First-principles data

When a Zn atom (bonded to 4 O; 3.77 Å from the defect) at interstitial H (charge -1; as H on metal; nearest metals Ga at 1.6 Å, Zn at 2.0 Å, Ga at 2.6 Å, Zn at 3.1 Å and In at 3.2 Å) in a-InGaZnO4 at a low density of 5.53 g/cm³ is calculated with HSE06 on r²SCAN geometries (remark: such values missed their lab check; a learned potential made the glass; usually not the lowest form at this charge), the QCC C_Q for Zn-67 is 14.3 MHz.

We ran HSE06 on r²SCAN geometries on a Zn atom (bonded to 4 O; 3.75 Å from the defect) at an O vacancy holding one H (charge +1; as H on metal; the missing O was bonded to 3 In and 1 Ga; nearest metals Ga at 2.1 Å, In at 2.2 Å, In at 2.3 Å, In at 2.6 Å and Zn at 3.6 Å) in amorphous In-Ga-Zn oxide (In:Ga:Zn = 3:2:1) (remark: such values missed their lab check; a learned potential made the glass) and found that its QCC C_Q for Zn-67 is 25.1 MHz.

When a Zn atom (bonded to 4 O; 1.87 Å from the defect) at an O vacancy (charge +2; the missing O was bonded to 1 Ga and 2 Zn; nearest metals Zn at 1.9 Å, Ga at 2.4 Å, Zn at 2.5 Å, Ga at 2.8 Å and Zn at 3.6 Å) in amorphous In-Ga-Zn oxide (In:Ga:Zn = 1:3:6) is calculated with HSE06 on r²SCAN geometries (remark: such values missed their lab check; a learned potential made the glass), the QCC C_Q for Zn-67 is -11.2 MHz.

When a Zn atom (bonded to 5 O; to 4 O without the defect; 2.73 Å from the defect) at interstitial H (charge +1; as a hydroxyl; nearest metals Zn at 2.4 Å, Zn at 2.5 Å, Zn at 2.6 Å, Zn at 2.6 Å and Zn at 2.7 Å) in amorphous In-Zn-O with In:Zn = 1:5 is calculated with HSE06 on r²SCAN geometries (remark: such values missed their lab check; a learned potential made the glass; includes a lasting rearrangement of the glass), the QCC C_Q for Zn-67 is 14.0 MHz.

When a Zn atom (bonded to 4 O; 3.40 Å from the defect) at interstitial H (charge -1; as a hydroxyl; nearest metals Zn at 2.4 Å, In at 2.5 Å, Zn at 2.6 Å, In at 2.6 Å and Zn at 2.8 Å) in amorphous In-Zn-O with In:Zn = 1:3 is calculated with HSE06 on r²SCAN geometries (remark: such values missed their lab check; a learned potential made the glass; metals trap two of the electrons, and in HSE06 such forms are almost never as stable as charge +1; includes a lasting rearrangement of the glass), the QCC C_Q for Zn-67 is -16.0 MHz.

We ran r2SCAN on a Zn atom (bonded to 4 O; to 5 O without the defect; 2.38 Å from the defect) at an O vacancy holding two H (charge +2; as one H on metal and a hydroxyl; the missing O was bonded to 1 In and 3 Zn; nearest metals Zn at 1.8 Å, In at 2.0 Å, Zn at 2.4 Å, Zn at 2.4 Å and In at 3.6 Å) in amorphous indium gallium zinc oxide with an atomic ratio of In:Ga:Zn = 5:1:6 (remark: such values missed their lab check; a learned potential made the glass; includes a lasting rearrangement of the glass) and found that its QCC C_Q for Zn-67 is 26.0 MHz and its quadrupole asymmetry parameter η is 0.86.

We ran LAK on r²SCAN geometries on a Zn atom (bonded to 4 O; 3.36 Å from the defect) at interstitial H (charge -1; as H on metal; nearest metals Zn at 1.7 Å, Zn at 2.1 Å, Ga at 2.5 Å, In at 3.2 Å and Zn at 3.4 Å) in amorphous indium gallium zinc oxide with an atomic ratio of In:Ga:Zn = 1:3:2 (remark: such values missed their lab check; a learned potential made the glass; usually not the lowest form at this charge) and found that its QCC C_Q for Zn-67 is 24.9 MHz.

When a Zn atom (neighbours O at 1.93, 1.95 and 2.04 Å; H at 1.63 Å; nearest metal Zn at 2.88 Å; 1.63 Å from the defect) at an O vacancy holding one H (charge -1; as H on metal; the missing O was bonded to 2 In, 1 Ga and 1 Zn; nearest metals Zn at 1.9 Å, Ga at 2.0 Å, In at 2.1 Å, In at 2.4 Å and Ga at 3.4 Å) in amorphous In-Ga-Zn oxide (In:Ga:Zn = 3:1:2) is calculated with LAK on r²SCAN geometries (remark: such values missed their lab check; a learned potential made the glass; it may ionize in a larger cell; metals trap two of the electrons, and in HSE06 such forms are almost never as stable as charge +1), the QCC C_Q for Zn-67 is 15.1 MHz and the quadrupole asymmetry parameter η is 0.41.